Simulation summary

We ran vdW-DF3-opt1 on GaAl2B2P5 [Cm] (uniaxially strained by +4.5% along [010]) and found that its V/N is 17.0 Å³/atom.
We ran HSE on ZnTiSc2C [P4/mmm] and found that its V/N is 16.7 Å³/atom.